Computed values

Task: estimate the PBEsol result for La2YScO6 (P2_1/c, no. 14) (remark: without LO-TO splitting).
Answer: top zone-centre optical mode 628 cm⁻¹

Q: What does MACE-MPA-0 (machine-learned potential) give for Y6RhZn5 (Cmmm) (remark: without LO-TO splitting)?
A: The top zone-centre optical mode is 149 cm⁻¹.

Task: estimate the PBEsol result for Au3In4Sb2 (Immm, no. 71) (remark: without LO-TO splitting).
Answer: top zone-centre optical mode 141 cm⁻¹

Q: What does SevenNet-0 (machine-learned potential) give for Y2ScAg (P4/mmm, no. 123) (remark: without LO-TO splitting)?
A: The top zone-centre optical mode is 138 cm⁻¹.

Task: estimate the PET-OMAD-S (machine-learned potential) result for YAuAgIn (F-43m, no. 216) (remark: without LO-TO splitting).
Answer: top zone-centre optical mode 159 cm⁻¹

Task: estimate the PBEsol result for Y4CTe2 (C2/m) (remark: without LO-TO splitting).
Answer: top zone-centre optical mode 427 cm⁻¹

Q: What does PET-OMAD-S (machine-learned potential) give for BaAgZn2 (R3m, no. 160) (remark: without LO-TO splitting)?
A: The top zone-centre optical mode is 181 cm⁻¹.

Q: What does PET-MAD-S 1.6+D3(BJ) (machine-learned potential) give for WMoS3Te (Cm, no. 8) (remark: without LO-TO splitting)?
A: The top zone-centre optical mode is 410 cm⁻¹.

Task: estimate the PBEsol result for Ag2Cr2SnS6 (C2/m, no. 12) (remark: without LO-TO splitting).
Answer: top zone-centre optical mode 398 cm⁻¹

Q: What does PET-OMat-S (machine-learned potential) give for LaRuSn3 (I4mm) (remark: without LO-TO splitting)?
A: The top zone-centre optical mode is 238 cm⁻¹.

Q: What does PET-OMat-S (machine-learned potential) give for LaIr2Al3 (Cmcm, no. 63) (remark: without LO-TO splitting)?
A: The top zone-centre optical mode is 455 cm⁻¹.

Q: What does PET-OMAD-S (machine-learned potential) give for Ag5Cu (Amm2, no. 38) (remark: without LO-TO splitting)?
A: The top zone-centre optical mode is 183 cm⁻¹.

Task: estimate the PET-OMat-S (machine-learned potential) result for ScBi2S4Cl (C2/m, no. 12) (remark: without LO-TO splitting).
Answer: top zone-centre optical mode 298 cm⁻¹

Task: estimate the PBEsol result for Sc6Al2O (Fm-3m) (remark: without LO-TO splitting).
Answer: top zone-centre optical mode 456 cm⁻¹

Q: What does SevenNet-l3i5 (machine-learned potential) give for CuSn2GaO4 (C2/m, no. 12) (remark: without LO-TO splitting)?
A: The top zone-centre optical mode is 624 cm⁻¹.

Task: estimate the PET-MAD-S 1.6 (machine-learned potential) result for BaScP (P4/nmm, no. 129) (remark: without LO-TO splitting).
Answer: top zone-centre optical mode 315 cm⁻¹

Q: What does PBEsol give for NaCaClBr2 (Cmcm, no. 63) (remark: without LO-TO splitting)?
A: The top zone-centre optical mode is 235 cm⁻¹.

Task: estimate the PBEsol result for MgBe2Zn2S5 (R3m, no. 160) (remark: without LO-TO splitting).
Answer: top zone-centre optical mode 610 cm⁻¹

Q: What does PBEsol give for Zr3N2 (R3m) (remark: without LO-TO splitting)?
A: The top zone-centre optical mode is 519 cm⁻¹.

Q: What does PBEsol give for MgSc2O (R3m, no. 160) (remark: without LO-TO splitting)?
A: The top zone-centre optical mode is 444 cm⁻¹.

Task: estimate the PBEsol result for Ca2BiAs (P4/mmm) (remark: without LO-TO splitting).
Answer: top zone-centre optical mode 180 cm⁻¹

Task: estimate the MACE-MPA-0 (machine-learned potential) result for ZrCoNiSn (F-43m) (remark: without LO-TO splitting).
Answer: top zone-centre optical mode 192 cm⁻¹

Task: estimate the PET-OMat-S (machine-learned potential) result for Rb2CaZn2S4 (C2/m, no. 12) (remark: without LO-TO splitting).
Answer: top zone-centre optical mode 314 cm⁻¹

Q: What does PBEsol give for Ga3Al2As2Sb3 (I-4m2, no. 119) (remark: without LO-TO splitting)?
A: The top zone-centre optical mode is 349 cm⁻¹.